{"formula": "Mo(110)/a-SiO₂/Mo(110) stack with 1.8 extra O atoms per nm²", "case": "Si atom (bonded to 4 O at 1.61 to 1.62 Å; 5.3 Å into the amorphous SiO2 from the electrode's outer plane) in a stack", "xc": "PBEsol ΔSCF on r²SCAN geometries", "remark": "atoms' shifts narrowly missed their lab check; one small model of the interface; the stack has a lower, rebuilt form; the oxide's binding energies are probably too high", "Si 2p core-electron binding energy (CEBE) from the Fermi level, with one-line calibration to experiment [eV]": 103.41}
{"formula": "osmium", "sg": "P6₃/mmc, No. 194", "case": "freestanding 1.08-nm-thick (0001)-oriented thin film, 5 atomic layers, 300 K, current along [1-100]", "xc": "RPBE on rescaled r²SCAN geometries", "remark": "not checked against measurements", "width-normalised ballistic conductance for a chemical potential shift of -0.2 eV [G₀/nm]": 19.4, "width-normalised ballistic conductance for a chemical potential shift of -0.1 eV [G₀/nm]": 20.2, "width-normalised ballistic conductance for a chemical potential shift of +0.1 eV [G₀/nm]": 21.9, "width-normalised ballistic conductance for a chemical potential shift of +0.2 eV [G₀/nm]": 21.8}
{"formula": "stepped Mo(321) with one Mo atom at a depth of 4.0 Å replaced by N", "case": "N relaxes off the site", "xc": "BEEF-vdW on rescaled rev-vdW-DF2 geometries", "remark": "the same calculation in rev-vdW-DF2 missed its lab check on pure metals", "energy change on replacing one molybdenum atom with nitrogen drawn from gaseous NH₃ less 3/2 H₂, the removed atom going to solid molybdenum [eV]": 2.59}
{"formula": "wurtzite AlN", "sg": "P63mc", "case": "N on Al's site, charge +3, spin 1/2, about Cs symmetry", "xc": "PBEsol on HSE06 geometries", "total aluminum spin population [electrons]": 0.03, "total nitrogen spin population [electrons]": 0.97}
{"formula": "gas-phase DEA reaction MoOF + e⁻ → MoF + O⁻", "xc": "r²SCAN-D4//ωB97X-D3(BJ)", "remark": "not checked against measurements", "reaction threshold energy from thermochemistry at 0 K [eV]": 5.03}
{"formula": "monoclinic zirconium(IV) oxide", "case": "nearest-neighbor Cl_O–Ge_Zr pair, charge +1, on the O site with 3 Zr at 2.05 to 2.16 Å, atom: O with 1 Ge at 1.83 Å and 3 Zr at 2.13 to 2.30 Å, 1.8 Å from the defect", "xc": "r2SCAN meta-GGA", "O Bader charge q (ground state) [e]": -1.35, "defect-induced change in the Bader charge on oxygen [e]": 0.01}
{"formula": "conversion of adsorbed CoCl₂ and adsorbed SiCl₃ into adsorbed CoCl and adsorbed SiCl₄ on Si-terminated CoSi₂(111)", "xc": "optB88-vdW//rev-vdW-DF2", "remark": "the same calculation in rev-vdW-DF2 missed its lab check; further bonds break past the saddle", "reaction barrier referenced to the separately adsorbed reactants [eV]": 1.05}
{"formula": "reaction WCl5(g) → W(s) + 5/2 Cl2(g)", "xc": "rev-vdW-DF2", "remark": "this method missed its lab check, putting depositions too far uphill", "ZPE-uncorrected reaction energy (electronic energies only) [eV]": 5.00, "reaction free energy at 200 °C with each gas at 1 bar [eV]": 4.12, "reaction free energy at 300 °C with each gas at 1 bar [eV]": 3.95, "reaction free energy at 400 °C with each gas at 1 bar [eV]": 3.78}